Computed values

ω-Ti by PBE => mean Fermi velocity ⟨v_F⟩ 2.209 10⁵ m/s
BaZrO2 [R3m], uniaxial strain ∥ [0001]: -3% by PBEsol => mean Fermi velocity ⟨v_F⟩ 1.853 10⁵ m/s
Pt2Mo-type VNi2, -1.5% equibiaxial strain in (100), other strain components zero by r2SCAN => mean Fermi velocity ⟨v_F⟩ 3.590 10⁵ m/s, strain-induced change in total energy 9.092 meV per atom, avg. in-plane stress (+ = tension) -8.916 GPa
TaNbP2 [P3m1] by LAK => mean Fermi velocity ⟨v_F⟩ 2.005 10⁵ m/s
Ni3Fe [Fm-3m] by LDA => mean Fermi velocity ⟨v_F⟩ 2.405 10⁵ m/s, max. atomic spin moment m_s 2.745 μB [measured: Ni3Fe (Cu3Au type, Pm-3m): ordered moment = 2.99 μB (for Fe, ordered state)]
Ge [P63/mmc] by PBEsol (remark: doubtful) => mean Fermi velocity ⟨v_F⟩ 12.38 10⁵ m/s
hexagonal close-packed Ir by PBEsol (remark: doubtful) => mean Fermi velocity ⟨v_F⟩ 5.161 10⁵ m/s
FePt2Ni [P-6m2] by PBEsol => mean Fermi velocity ⟨v_F⟩ 3.052 10⁵ m/s, degree of spin polarisation around E_F -58.28 %, max. atomic spin moment m_s 2.834 μB, free-carrier plasma energy averaged over all directions 5.760 eV, ab-plane unscreened plasma frequency 6.633 eV, Drude plasma frequency for light polarized along c 3.396 eV
GdPd3 [Pm-3m], +1.6% biaxial strain in the (110) plane by PBEsol => mean Fermi velocity ⟨v_F⟩ 4.745 10⁵ m/s, max. atomic spin moment m_s 6.805 μB, strain-induced change in total energy 6.167 meV per atom, avg. in-plane stress (+ = tension) 3.736 GPa
SnGe [P63/mmc], P = 4 GPa by PBEsol (remark: doubtful) => mean Fermi velocity ⟨v_F⟩ 11.02 10⁵ m/s
CeY [R-3m] by PBE => mean Fermi velocity ⟨v_F⟩ 1.443 10⁵ m/s, degree of spin polarisation around E_F 48.38 %, max. atomic spin moment m_s 0.581 μB
rock-salt CdSe, +3.6% strain along [111], no Poisson relaxation by PBEsol => mean Fermi velocity ⟨v_F⟩ 4.278 10⁵ m/s, strain-induced change in total energy 9.011 meV per atom, stress along the uniaxial loading direction (positive for tension) 3.465 GPa
PtTe2 [P-3m1] by r2SCAN+rVV10 (remark: doubtful) => mean Fermi velocity ⟨v_F⟩ 5.269 10⁵ m/s
Cu3Ni [I4/mmm], +2% uniaxial strain along [100], other dimensions held by WC => mean Fermi velocity ⟨v_F⟩ 5.408 10⁵ m/s
WMo [Cmmm] by revPBE (remark: doubtful) => mean Fermi velocity ⟨v_F⟩ 7.685 10⁵ m/s
NaTiNBr [R3m], +3% equibiaxial strain in (0001), other strain components zero by AM05 => mean Fermi velocity ⟨v_F⟩ 1.384 10⁵ m/s, max. atomic spin moment m_s 0.885 μB, strain-induced change in total energy 19.13 meV per atom, avg. in-plane stress (+ = tension) 6.041 GPa